Computed values

crystal	case	theory	remark	result
pristine TiN (100) facet	surface Ti atom (bonded to 5 N, and to C of the adsorbate; 0.1 Å above the adsorbate-free surface's top heavy atom; one of 2 alike) beside the adsorbed product of the step AlMe2* → AlMe* + Me* (earlier: AlMe3 monomer dissociates at its bond to Me), coverage 0.86 per nm²	PBEsol ΔSCF on r2SCAN+rVV10 geometries	its lab check passed, but had no case like this; the program warned about the relaxation's electronic state; the product may have lower forms	binding energy offset of the titanium 2p3/2 photoemission peak from the substrate's own peak 0.26 eV
bare C54-TiSi2(001)	surface Ti atom (bonded to 8 Si, and to S of the adsorbate; 0.1 Å below the adsorbate-free surface's top heavy atom) beside reacted SOCl2 (split into S (on Si and Ti), O (on Si and Ti) and 2 × Cl (on Ti)), coverage 0.64 per nm²	RPBE ΔSCF on r2SCAN+rVV10 geometries	its lab check passed, but had no case like this; the thin slab distorts; the surface is metastable, as it has a lower form; other products may be lower	binding energy offset of the titanium 2p3/2 photoemission peak from the substrate's own peak 0.43 eV
chlorinated rutile TiO2(110), with 2.6 terminal Cl and 2.6 bridging Cl per nm²	surface Ti atom (bonded to 5 O, and to O of the adsorbate; 2.7 Å below the adsorbate-free surface's top heavy atom; one of 2 alike) beside intact adsorbed RuO4, coverage 0.87 per nm²	PBEsol ΔSCF on r2SCAN+rVV10 geometries	its lab check passed, but had no case like this; the substrate's Ti line converged slowly; less sure, as electrons probably drifted into a level that the hole pulls down; less sure for a transition metal in a compound	binding energy offset of the titanium 2p3/2 photoemission peak from the substrate's own peak -0.14 eV
bare Ru(0001)	Ti atom (bonded to 4 I, and to Ru of the surface) of intact adsorbed TiI4, coverage 0.99 per nm²	r2SCAN ΔSCF on r2SCAN+rVV10 geometries	not checked against measurements; partly dissociated, with a bond stretched by over 18%; at best metastable, as a reacted form is lower; less sure for a transition metal in a compound	core-level Ti 2p3/2 binding-energy shift (relative to Ti bonded to 4 I in gaseous titanium tetraiodide, after adding the adsorbate-free surface's work function) -3.79 eV; initial-state part of the Ti 2p3/2 shift (relative to Ti bonded to 4 I in gaseous titanium tetraiodide, after adding the adsorbate-free surface's work function) -1.12 eV; final-state (screening) part of the Ti 2p3/2 shift (relative to Ti bonded to 4 I in gaseous titanium tetraiodide, after adding the adsorbate-free surface's work function) -2.67 eV
pristine GaAs (110) facet	Ti atom (in Cl3Ti; bonded to 3 Cl, and to As of the surface) of the adsorbed product of the step TiCl4 → TiCl3* + Cl*, coverage 0.74 per nm²	PBEsol ΔSCF on r2SCAN+rVV10 geometries	not checked against measurements; the product may have lower forms; less sure, as electrons probably drifted into a level that the hole pulls down; less sure for a transition metal in a compound	shift in Ti 2p3/2 core ionisation energy relative to titanium attached to 4 Cl in TiCl₄ gas -3.59 eV
hydroxylated MgO(111), with 13.1 bridging OH per nm²	Ti atom (in Cl3Ti; bonded to 3 Cl, and to 3 O of the surface) of the adsorbed product of the step O-H* + TiCl4 → O-TiCl3* + HCl, coverage 1.09 per nm²	r2SCAN ΔSCF on r2SCAN+rVV10 geometries	not checked against measurements; the product may have lower forms; less sure, as electrons probably drifted into a level that the hole pulls down; less sure for a transition metal in a compound	shift in Ti 2p3/2 core ionisation energy relative to titanium attached to 4 Cl in TiCl₄ gas -4.54 eV; Ti 2p3/2 core-level shift minus its initial-state part, relative to Ti bonded to 4 Cl in gas-phase TiCl₄ -1.16 eV
hydroxylated wurtzite ZnO(10-10), with 3.0 terminal OH, 3.0 bridging OH and 3.0 H2O per nm²	Ti atom (in Cl3Ti; bonded to 3 Cl, and to 2 O of the surface) of the adsorbed product of the step O-H* + TiCl4 → O-TiCl3* + HCl, coverage 0.75 per nm²	r2SCAN ΔSCF on r2SCAN+rVV10 geometries	not checked against measurements; the product may have lower forms; less sure, as electrons probably drifted into a level that the hole pulls down; less sure for a transition metal in a compound	shift in Ti 2p3/2 core ionisation energy relative to titanium attached to 4 Cl in TiCl₄ gas -3.16 eV; Ti 2p3/2 core-level shift minus its initial-state part, relative to Ti bonded to 4 Cl in gas-phase TiCl₄ -1.13 eV
a-InGaZnO₄ with OH coverage of 6.9 nm⁻²	Ti atom (in C6H14O2Ti; bonded to 2 O, and to 2 O of the surface) of the adsorbed product of the step O-H* + O-Ti(OiPr)3* → (O)2Ti(OiPr)2* + iPrOH (earlier: Ti(OiPr)4 binds at O-H and loses OiPr as iPrOH), coverage 0.86 per nm²	HSE06 ΔSCF on r2SCAN+rVV10 geometries	not checked against measurements; one small patch, and a learned potential made the glass; the surface is metastable, as it has a lower form; the product may have lower forms; less sure for a transition metal in a compound	core-level Ti 2p3/2 binding-energy shift (relative to Ti bonded to 4 O in gaseous Ti(OiPr)4) -0.52 eV
bare InP(110)	Ti atom (in Cl3Ti; bonded to 3 Cl, and to P of the surface) of the adsorbed product of the step TiCl4 → TiCl3* + Cl*, coverage 0.68 per nm²	PBEsol ΔSCF on r2SCAN+rVV10 geometries	not checked against measurements; the product may have lower forms; less sure, as electrons probably drifted into a level that the hole pulls down; less sure for a transition metal in a compound	shift in Ti 2p3/2 core ionisation energy relative to titanium attached to 4 Cl in TiCl₄ gas -3.49 eV
a-HfO₂ with OH coverage of 6.7 nm⁻²	Ti atom (bonded to 4 F, and to 2 O of the surface) of intact adsorbed TiF4, coverage 0.84 per nm²	PBEsol ΔSCF on r2SCAN+rVV10 geometries	not checked against measurements; one small patch, and a learned potential made the glass; partly dissociated, with a bond stretched by over 18%; a bond of the surface opens; less sure, as electrons probably drifted into a level that the hole pulls down; less sure for a transition metal in a compound	shift in Ti 2p3/2 core ionisation energy relative to titanium attached to 4 F in TiF₄ gas -3.64 eV
clean CoSi₂(111) with the surface stacking sequence Si/Co/Si	Ti atom (bonded to 4 O, and to Co of the surface) of intact adsorbed Ti(OMe)4, coverage 0.91 per nm²	r2SCAN ΔSCF on r2SCAN+rVV10 geometries	not checked against measurements; less sure for a transition metal in a compound	core-level Ti 2p3/2 binding-energy shift (relative to Ti bonded to 4 O in gaseous Ti(OMe)4, after adding the adsorbate-free surface's work function) -1.48 eV; initial-state part of the Ti 2p3/2 shift (relative to Ti bonded to 4 O in gaseous Ti(OMe)4, after adding the adsorbate-free surface's work function) 2.46 eV; final-state (screening) part of the Ti 2p3/2 shift (relative to Ti bonded to 4 O in gaseous Ti(OMe)4, after adding the adsorbate-free surface's work function) -3.94 eV
adsorbate-free Rh(111)	Ti atom (in Cl2Ti; bonded to 2 Cl, and to 4 Rh of the surface) of the adsorbed product of the step TiCl3* → TiCl2* + Cl* (earlier: TiCl4 dissociates at its bond to Cl), coverage 1.01 per nm²	PBEsol ΔSCF on r2SCAN+rVV10 geometries	not checked against measurements; the product may have lower forms; less sure for a transition metal in a compound	XPS chemical shift of Ti 2p3/2 vs. Ti bonded to 4 Cl in TiCl₄(g) (adsorbate-free surface work function added) -4.79 eV